Calculated properties

vacuum-separated HfO$_2$ (100) slab containing 6 cation planes and constructed from the antipolar orthorhombic structure (space group Pbca), 10.0 × 5.2 × 5.0 Å cell setting, -3% equibiaxial strain, adsorbate-free
functional: one-shot HSE06 on r²SCAN+rVV10 orbitals and geometries
remark: not checked against measurements
bulk energy change from the unstrained monoclinic (P21/c) phase to the parent crystal at the slab's strain: 147.4 meV per cation